Computed values

Formula & Space group & Functional & Work function [eV] \\
\hline
TaGa (112) surface & Cmcm & r²SCAN & 4.40 \\
Th2Tc2CoNiSi4 (011) surface & Ibam & r²SCAN & 4.06 \\
KSc4O2N3 (0001) surface & R-3m & r2SCAN+rVV10 & 2.03 \\
Zr2Zn3 (001) surface & I4/mmm & r²SCAN & 3.88 \\